Q: What does HSE06 on r²SCAN geometries give for an O atom (bonded to 4 In; 3.23 Å from the defect) at an O vacancy holding one H (charge -1; as H on metal; the missing O was bonded to 3 In; nearest metals In at 1.9 Å, In at 2.0 Å, In at 3.4 Å, In at 3.5 Å and Zn at 3.5 Å) in non-crystalline In-Zn oxide of metal composition In:Zn = 5:1 (remark: such values missed their lab check; a learned potential made the glass; it may ionize in a larger cell; metals trap two of the electrons, and in HSE06 such forms are almost never as stable as charge +1)?
A: The ¹⁷O quadrupolar coupling constant C_Q is 2.83 MHz.

Q: What does r²SCAN with semicore states give for an O atom (bonded to 3 In and 1 Ga at 1.90 to 2.34 Å) in amorphous In-Ga oxide (In:Ga = 3:1) (defect-free, quenched sample 8) (remark: such values missed their lab check; a learned potential made the glass)?
A: The ¹⁷O quadrupolar coupling constant C_Q is -2.71 MHz.

Q: What does HSEsol give for Al on Si's site next to Ti on Hf's site in HfSiO4 (I41/amd) (in its lowest form at each charge) (remark: not checked against measurements)?
A: The relaxation volume for q = +1, EF at the VBM is -1.5 Å³ and the relaxation volume in charge state +1 with the Fermi level at the conduction band minimum is 2.1 Å³.

Task: estimate the DD-PBE0 on HSE06 geometries result for Sc on Ga's site next to a vacancy of N in wurtzite GaN (P63mc) (charge -1, spin 1, about Cs symmetry, nucleus: Ga with 3 N at 1.99 to 2.01 Å, 2.89 Å from the atom with the most spin, mean of 2 alike) (remark: the ground state is unsure; the isotropic part lacks core polarization).
Answer: isotropic hyperfine parameter a(⁶⁹Ga) 709 MHz and ⁶⁹Ga anisotropic hyperfine parameter b (A∥ = a + 2b) 23.2 MHz

Q: What does LC-ωPBE-D3(BJ)/SMD//B3LYP-D4 give for Si–N bond cleavage in SiF₃-NHBH₂ (a cluster model of SiBN) by HF₂⁻ in aqueous solution (with 3 extra explicit water molecules and 1 M etchant, via an associative route) (remark: this method missed its lab check; no saddle was found, so a constrained structure stands in for it)?
A: The G(TS1) − G(separated reactants) for Si–F formation at 25 °C is 30.6 kJ/mol.

Q: What does PBEsol on HSE06 geometries give for hafnium-site chromium in ordered Hf₀.₅Zr₀.₅O₂ (No. 7) (polar orthorhombic phase, Hf and Zr in alternate (001) planes, charge -2, spin 2, about C1 symmetry, nucleus: Cr with 5 O at 2.05 to 2.28 Å, part of the defect and with the most spin) (remark: transition-metal guests' couplings missed their lab check; the orbital term is left out, and may be large)?
A: The ⁵³Cr isotropic HFCC a_iso is 20.4 MHz and the anisotropic hyperfine constant b of ⁵³Cr (A∥ = a + 2b) is -5.53 MHz.

Task: estimate the HSE06 hybrid DFT result for N on O's site next to a vacancy of Mg in MgO (Fm-3m) (charge 0, spin 1/2, about Cs symmetry, nucleus: O with 6 Mg at 1.96 to 2.16 Å, 3.24 Å from the atom with the most spin) (remark: this charge is never the stable one).
Answer: isotropic part of the ¹⁷O hyperfine tensor -3.62 MHz, ¹⁷O dipolar hyperfine coupling T (A∥ = a_iso + 2T) -2.07 MHz, ¹⁷O nuclear quadrupole coupling e²Qq/h -0.50 MHz, asymmetry parameter η 0.30, net spin within the atom's Voronoi cell 0.011 electrons and local s-channel spin population (PAW-sphere projection) 0.001 electrons

Q: What does RPBE//rev-vdW-DF2 give for the loss of one H atom from adsorbed CH₃CH(CH₃)OH to the Ru(0001) surface, leaving CH₃CH(CH₂)OH* and H*, at a PF₃ precoverage of 2.9 per nm² (supercell area of 1.02 nm²) (remark: any barrier to entering the layer is left out)?
A: The ETS − E(gas-phase reactant) is 0.94 eV.

Task: estimate the r2SCAN meta-GGA result for Si at the C site near the interface of nitrided SiO₂ over 4H-SiC(112̄0) (4H-SiC region, 5.3 Å from interface no. 2, 4 Si in the site's first coordination shell) (remark: one site in one model; one charge is only metastable; the same calculation in HSE06 missed its lab check).
Answer: +2/+1 CTL referenced to the 4H-SiC VBM -0.39 eV

Task: estimate the HSE06 on r²SCAN+rVV10 geometries result for the polar Pca2₁ phase of HfO₂ with 3.12 cat.% Be and compensating vacancies on 1.56% of O sites ((001) film, -2% biaxial strain, one Hf₃₁BeO₆₃ SQS, lowest-barrier unconstrained switching path found, 32 f.u.) (remark: not checked against measurements; the path passes a structure below both polar states).
Answer: ferroelectric switching barrier 43.8 meV per formula unit

Task: estimate the DFT (PBEsol) result for polar orthorhombic (Pca21) ZrO2 with Se on 3.12% of the anion sites (stress-free, Zr32O62Se2 cell, single domain, axis 1 the long one and 3 along the polarization as counted from fluorite) (remark: not checked against measurements).
Answer: elastic stiffness C44 49 GPa, elastic stiffness C55 80 GPa and elastic stiffness C66 114 GPa

Task: estimate the LC-ωPBE-D3(BJ)/SMD//B3LYP-D4 with no outer waters result for the aqueous conversion of [Sc(C6H5O7)(H2O)4] (distorted pentagonal bipyramidal, singlet, ligand bound by 1 alcohol O and 2 carboxyl O, protonated at carboxyl O) to [Sc(C6H5O7)(H2O)3] (octahedral, singlet, ligand bound by 1 alcohol O and 2 carboxyl O, protonated at carboxyl O) (balanced by liquid water; ligand, in any protonation state: citrate) (remark: not checked against measurements).
Answer: standard free energy change ΔG° at 25 °C -5.9 kJ/mol